DFT (PBEsol) predicts that InGaNSb(11-20) surface [R3m] (5.8 Å thick layer) (remark: doubtful) has a density of electronic states g(E) within roughly 0.2 eV on either side of the Fermi level of 0.143 states/eV per atom.
DFT (PBEsol) gives Y₂In(11-20) surface [P6₃/mmc] (10.6 Å thick layer) a density of electronic states g(E) within roughly 0.2 eV on either side of the Fermi level of 1.156 states/eV per atom.
DFT (PBE) predicts that Cr2CoAl [F-43m] (remark: doubtful) has a density of electronic states g(E) within roughly 0.2 eV on either side of the Fermi level of 0.837 states/eV per atom and a ⟨vF⟩ of 1.633 10⁵ m/s.
r2SCAN+D3(BJ)-ATM predicts that a nanosheet of MoReS₄ [C2/m] (1 ML) has a density of electronic states g(E) within roughly 0.2 eV on either side of the Fermi level of 0.478 states/eV per atom.